DFT results

Crystal	Symmetry	System	Theory	Remark	Result
monoclinic Rh6PtGa	C2/m	neutral Pt antisite on the Rh site (next to 3 Ga, 1 Pt and 8 Rh), 32-atom cell	DFT (r2SCAN)	-	mean density of states in a window of roughly ±0.4 eV centred on E_F 1.168 states/eV per atom
Pt5NiGeSi2	I-4m2	-	hybrid DFT (HSE06)	doubtful: it includes the strain energy of another functional's geometry	formation energy from the elements -0.68 eV per atom
tetragonal Hf2FeIr2CuGa2	P-4m2	-	DFT (r2SCAN)	-	mean density of states in a window of roughly ±0.4 eV centred on E_F 0.483 states/eV per atom; degree of spin polarisation around E_F 10.46 %; largest on-site spin moment 1.487 Bohr magnetons
tetragonal Ru2Rh2NiAl5	P4mm	-	GAM	-	mean density of states in a window of roughly ±0.2 eV centred on E_F 0.359 states/eV per atom
monoclinic Zr6V5BiC2	Cm	close pair	hybrid DFT (HSE06)	doubtful: it includes the strain energy of another functional's geometry	pair binding energy (negative = bound) -0.117 eV
monoclinic In4Ga2AlP7	Cm	neutral Ga vacancy (site 1 of 2), 42-atom cell, from the pure elements	hybrid DFT (HSE06)	doubtful: it includes the strain energy of another functional's geometry	defect formation enthalpy ΔH_f 5.74 eV
rhombohedral Mg2TiIn3S8	R-3m	neutral Ti antisite on the Mg site, 28-atom cell	DFT (r2SCAN)	-	theoretical largest spacing between adjacent energy levels near the Fermi level 1.133 eV; theoretical energy of the lowest unoccupied state relative to the highest occupied state 0.016 eV
In2ZrTe3	C2/m	(010) surface, 12.8 Å film	HSEsol	-	valence band maximum below the vacuum level 4.73 eV
tetragonal MgScCo4B4	P4/mmm	neutral Co antisite on the B site (site 2 of 2), 40-atom cell	DFT (r2SCAN)	-	average outward breathing displacement of the defect's nearest neighbours 0.079 angstrom; maximum host-atom displacement 0.179 angstrom
cubic Sr2UCoO6	Fm-3m	-	DFT (PBEsol)	doubtful	cell volume per atom 13.4 Å³ per atom
monoclinic Tl2TeCl2Br4	C2/m	(001) surface plane, 12.1 Å film	PET-MAD-S 1.6 (machine-learned potential)	-	surface energy 0.07 J m-2
orthorhombic Ti2CoIrGe2	Pmc2_1	-	PET-OMat-S (machine-learned potential)	-	incompressibility 171 GPa
trigonal Cd2HgSe2Te	P3m1	-	OFR2	doubtful: it includes the strain energy of another functional's geometry	formation energy from the elements -0.46 eV per atom
rhombohedral Y2MnZrS6	R3	-	PBEsol+DMFT	-	largest lasting magnetic moment of any d shell in the paramagnetic regime 4.742 Bohr magnetons; max. d-shell μ_inst 4.770 Bohr magnetons
Ce2Ru2Al	-	(010) film, about 10 Å thick	hybrid DFT (HSE06)	-	vacuum work function 2.50 eV
monoclinic PbSnSTe	P2_1/m	(010) surface plane, 10.8 Å film	DFT (r2SCAN)	-	theoretical lowest direct bandgap 0.894 eV
Zr4InSiC2	P-6m2	(11-20) surface, 8.3 Å film	TM	-	mean density of states in a window of roughly ±0.2 eV centred on E_F 0.683 states/eV per atom
Hg2Zn3CdS2Se4	P1	-	Stillinger-Weber (force field)	-	aggregate shear-wave velocity V_S 2.127 km/s; Debye temperature from elastic constants 244.7 K
hexagonal Hf3Zr3GaBi2	P-62m	-	PET-MAD-S 1.6 (machine-learned potential)	-	lowest q = 0 optical phonon frequency ν_opt (minus sign if imaginary) 73.07 cm⁻¹
In4Al4As3Sb5	Cm	neutral As-on-Al antisite (next to 1 As and 3 Sb), 32-atom cell	hybrid DFT (HSE06)	-	theoretical largest spacing between adjacent energy levels near the Fermi level 0.418 eV; theoretical energy of the lowest unoccupied state relative to the highest occupied state 0.418 eV
tetragonal ScCr2Ga4	I4/mmm	(101) surface plane, 7.8 Å film	DFT (PBEsol)	doubtful	vacuum work function 4.74 eV
orthorhombic InGa2NAs2	Imm2	-	DFT (r2SCAN)	-	formation energy from the elements -0.20 eV per atom
Ca10LiIn	P-1	-	PET-OMat-S (machine-learned potential)	-	cell volume per atom 38.3 Å³ per atom
rhombohedral Nb3V3Pt2	R32	(10-10) surface plane, 4.0 Å film	DFT (r2SCAN)	-	mean NN distance 2.433 angstrom; slab thickness between the outermost nuclei 3.067 angstrom; shortest nearest-neighbor distance 2.255 angstrom
CaMgSi2P4	I-4	(100) surface, 6.3 Å film	DFT (PBEsol)	-	surface energy 0.87 J m-2
trigonal Sc6RuTe2	P31m	Y incorporated on the Sc sublattice (11-fold site), 1 in 18	DFT (r2SCAN)	-	mean density of states in a window of roughly ±0.4 eV centred on E_F 0.827 states/eV per atom
tetragonal Cu8In	I4/mmm	(110) surface plane, 11.0 Å film	HISS	doubtful: it includes the strain energy of another functional's geometry	surface energy 1.51 J m-2
VMo3	Fm-3m	(110) surface, 4.4 Å film	HISS	doubtful: it includes the strain energy of another functional's geometry	surface energy 3.40 J m-2
monoclinic La6Pd9Au3Si2Sb10	P2	far pair	hybrid DFT (HSE06)	-	mean density of states in a window of roughly ±0.4 eV centred on E_F 0.276 states/eV per atom
triclinic K3BiO4	P-1	(010) surface plane, 12.3 Å film	hybrid DFT (HSE06)	-	valence band maximum below the vacuum level 6.02 eV
rhombohedral NiSnSb	R-3m	(0001) surface plane, 14.1 Å film	DFT-LDA	-	surface energy 0.62 J m-2
tetragonal Zn4SSeTe2	I-42m	-	PET-MAD-S 1.6 (machine-learned potential)	-	C44 36.25 GPa; Voigt-Reuss-Hill Poisson ratio ν_VRH 0.288; longitudinal sound velocity v_l (polycrystalline) 4.159 km/s; aggregate shear-wave velocity V_S 2.269 km/s; Debye temperature from elastic constants 258.8 K